Simulation summary

According to HSEsol, BaMg2CdTe4 (I-42m) has a ΔHf of -1.05 eV/atom.